First-principles data

| Formula | System | Functional | Remark | N 1s binding energy shift relative to defect-free bulk in the initial-state approximation (single atom 4.7 Å from the defect centre) [eV] |
|---|---|---|---|---|
| hexagonal gallium nitride | As_N-Va_N associate, charge +1 | DFT-r2SCAN | such values missed their lab check | 0.48 |